First-principles data

formula  symmetry  case  method  remark  result
β-Si3N4(0001) surface with 6.0 NH2/nm² and 6.0 NH/nm²  -  reaction N-H* + N-Ta(NH2)4* → (N)2Ta(NH2)3* + NH3 (condensation; following N-H* + TaCl5 → N-TaCl4* + HCl and then N-TaCl4* + NH3 → N-TaCl3(NH2)* + HCl and then N-TaCl3(NH2)* + NH3 → N-TaCl2(NH2)2* + HCl and then N-TaCl2(NH2)2* + NH3 → N-TaCl(NH2)3* + HCl and then N-TaCl(NH2)3* + NH3 → N-Ta(NH2)4* + HCl; the grafted Ta is bonded to one NH of the surface), slab area 1.50 nm² per cell  r2SCAN+rVV10  -  energy of the slab's highest occupied state with respect to vacuum prior to reaction -4.37 eV; energy of the slab's lowest unoccupied state relative to the vacuum level before reaction -0.98 eV
adsorbate-free monoclinic ZrO2(-111)  -  reaction ZnEt* → Zn* + Et* (further dissociation; following ZnEt2 → ZnEt* + Et*; the grafted Zn is bonded to one O of the surface), periodic surface cell, 1.33 nm²  transition-state theory on RPBE//r2SCAN+rVV10  not checked against measurements; the saddle may be that of another motion  decadic logarithm of the kinetic constant for passing over the barrier, k in s⁻¹, at 100 °C -21.5; decadic logarithm of the kinetic constant for passing over the barrier, k in s⁻¹, at 200 °C -14.4; decadic logarithm of the kinetic constant for passing over the barrier, k in s⁻¹, at 300 °C -9.8; decadic logarithm of the kinetic constant for passing over the barrier, k in s⁻¹, at 400 °C -6.6
monoclinic HfO2  P2_1/c, no. 14  defect pair of the H interstitial and Y on the Hf site, charge -1, spin 1/2, about C1 symmetry, nucleus: H with 1 O at 0.98 Å, 1 Hf at 2.33 Å and 1 Y at 2.73 Å, part of the defect, 2.33 Å from the atom with the most spin  PBEsol on HSE06 geometries  this charge is never the stable one  ¹H isotropic hyperfine coupling constant 8.08 MHz; T(¹H) (A∥ = A_iso + 2T) 1.75 MHz; Voronoi atomic spin population ρ 0.013 electrons
Ru/Si-terminated CsCl-type RuSi(110) precovered with 4.1 F per nm², with RuF adsorbed  -  cell cross-section 0.97 nm^2  RPBE//rev-vdW-DF2  the same calculation in rev-vdW-DF2 missed its lab check on clean surfaces  reaction energy of formation from solid ruthenium, gaseous HF and gaseous H2 0.84 eV; change in adsorbate binding energy from the clean surface (positive = weakened, negative = strengthened) -0.01 eV
trigonal YOF  -  Nb on the Y site  r2SCAN with HSE06 band edges  less sure for a partly filled d or f shell; the host's gap may be too narrow  (+1/+2) defect level above the top of the valence band 3.83 eV; (+1/+2) defect level below the bottom of the conduction band 2.81 eV; (0/+1) defect level above the top of the valence band 4.26 eV; (0/+1) defect level below the bottom of the conduction band 2.38 eV
amorphous In-Zn oxide (In:Zn = 1:5)  -  O atom (neighbours Zn at 1.89 Å (which has 3 O), Zn at 1.94 Å (4 O), Zn at 1.98 Å (4 O), Zn at 2.00 Å (4 O); 3.04 Å from the defect) at an O vacancy (charge +2; the missing O was bonded to 1 In and 3 Zn; nearest metals Zn at 2.4 Å, Zn at 2.5 Å, Zn at 2.7 Å, Zn at 3.1 Å and In at 3.1 Å), 1 eV broadening, energy scale calibrated to ZnO's measured peak  LAK with a full core hole on r2SCAN geometries  such values missed their lab check; a learned potential made the glass; includes a lasting rearrangement of the glass  O K-edge absorption onset at a cross section of 0.25 Mb 531.79 eV; intensity-weighted mean energy of the O K-edge absorption (528–548 eV) 538.67 eV; energy of the 1st of 2 peaks in the oxygen K-edge X-ray absorption spectrum 533.6 eV; hν at the 2nd of 2 O K-edge absorption maxima 537.7 eV
AlCl3 adsorbed on Al-terminated RuAl(100) precovered with 2.5 Me-amd per nm²  -  1.61 nm² cell, Me-amd: N,N'-dimethylacetamidinate  r2SCAN+rVV10//rev-vdW-DF2  the same calculation in rev-vdW-DF2 missed its lab check on clean surfaces; the layer rearranges into a higher form than its reference, and a lower one may exist; the clean surface's cell may differ in width  change in adsorbate binding energy from the clean surface (positive = weakened, negative = strengthened) 0.07 eV
M-phase (P21/c) Hf0.5Zr0.5O2 (-111) film with 6 layers of metal ions and vacuum on both sides  -  Hf and Zr in alternate planes, bare, doped with 1 N for O and 1 F for O per 44 Å² cell, dopants in the middle layers  LDA on r2SCAN+rVV10 geometries  not checked against measurements  ΔE_sol for host + HF + NH3 → N-doped host + H2O 1.597 eV per N; absolute value of the change in the vacuum potential jump on dopant incorporation 0.13 eV
shorted PbTiO3 FeCAP (P4mm phase, (001) orientation) with RuO2-terminated SrRuO3(001) on both sides  -  17 cation planes thick, ending in PbO, cubic perovskite SrRuO3 strained to fit the film, abrupt single-domain model, with La in place of all the outermost cations at its top interface, polarized away from the top interface, reached by spontaneous reversal from the opposite polarity  r2SCAN+rVV10  not checked against measurements; sensitive to spin; carriers spilled into the film in r2SCAN+rVV10, so barriers and fields reflect a pinned band edge, not the interface; a band edge is near the Fermi level in r2SCAN+rVV10, so carriers may spill into the film in the reference capacitor  shift of the top interface's electron barrier from the stoichiometric interface's (with the stoichiometric capacitor polarized the opposite way) 0.75 eV
ferroelectric Pca2_1 Hf0.5Zr0.5O2(001) film sandwiched between Ta-terminated TaN(111) electrodes under short-circuit conditions  -  8 cation planes thick, ordered alloy, rock-salt TaN strained to fit the film, abrupt single-domain model, polarization counted from cubic fluorite, with 1/2 O removed for each outermost cation at its top interface, polarized toward the top interface, at the interface that the polarization points away from  r2SCAN+rVV10  not checked against measurements; an electrode reconstructed  d_int (last cation plane of the film to first plane of the electrode) 2.79 angstrom; out-of-plane buckling of the electrode's atomic layer adjacent to the film 0.13 angstrom; Q_Bader/A of the electrode's nearer half 4.96 e/nm²; mean Bader charge q_Bader of the film's outermost O -1.35 e; maximum protrusion of film oxygen beyond the film's outermost cations 1.56 angstrom
amorphous In-Ga-Zn-O (In:Ga:Zn = 2:3:1)  -  O atom (bonded to 1 In, 2 Ga and 1 Zn; 2.37 Å from the defect) at an O vacancy with one H 2.9 Å away (charge -1; as H on metal; the missing O was bonded to 2 In and 2 Ga; the metals nearest to the vacant site are Zn at 0.9 Å, In at 2.2 Å, In at 2.4 Å, Ga at 2.6 Å and Zn at 3.4 Å)  HSE06 on r2SCAN geometries  such values missed their lab check; a learned potential made the glass; metals trap two of the electrons, and in HSE06 such forms are almost never as stable as charge +1  NQCC C_Q for ¹⁷O -4.09 MHz
N adatom on clean Au(111)  -  0.86/nm² coverage  r2SCAN+rVV10  this method missed its lab check; the real surface's reconstruction is left out  adsorption energy E_ads (negative = exothermic) -2.36 eV; binding energy relative to ½ N2 (negative = more stable than ½ N2) 2.44 eV
elementary step H2O2* → OOH* + H* on EtCp-covered Ir(111) (1.9 EtCp nm⁻²)  -  cell cross-section 1.61 nm^2  harmonic transition-state theory on rev-vdW-DF2  this method missed its lab check on clean surfaces' barriers; any barrier to entering the layer is left out  log10 of the probability of reaction per impinging gas molecule at 300 °C, provided the layer does not block it -0.1
O vacancy in the near-interface region of amorphous Al2O3 on a single MoS2 layer  -  3.7 Å from interface 1 on the amorphous Al2O3 side, site bound to 3 Al, Fermi energy at the valence band edge of the MoS2 monolayer, chemical potential from molecular O2  r2SCAN+rVV10  one site in one model; includes a wider rearrangement of the stack; the defect moves or rebonds away from this site; not converged with the cell's size; a lower structure may be missing; not checked against measurements  E_f (q = +2) 1.30 eV
alpha-Al2O3  R-3c  Ca on Al's site next to Mg on Al's site, charge -1, spin 1/2, about C1 symmetry, nucleus: Mg with 6 O at 1.91 to 2.21 Å, part of the defect, 1.99 Å from the atom with the most spin  HSE06  -  ²⁵Mg quadrupolar coupling constant CQ 7.25 MHz; η_EFG 0.88; Voronoi atomic spin population ρ -0.004 electrons; s-orbital spin population in the atom's PAW sphere -0.002 electrons; integrated p spin density inside the atomic PAW sphere -0.002 electrons
the reaction Ni(iPr-amd)2* → Ni(CH3CH(CH3)NC(CH3)NC(CH3)CH3)(iPr-amd)* + H* on Al/Ni-terminated NiAl(110) precovered with 4.9 C2H5 per nm²  -  1.64 nm² cell, iPr-amd: N,N'-diisopropylacetamidinate  optB88-vdW//rev-vdW-DF2  the same calculation in rev-vdW-DF2 missed its lab check on clean surfaces' barriers; the barrier may be too high, as the path starts above the reactants' lowest state  ETS − EIS, with the adsorbed reactant as initial state 1.68 eV; ETS − E(gas-phase reactant) 0.34 eV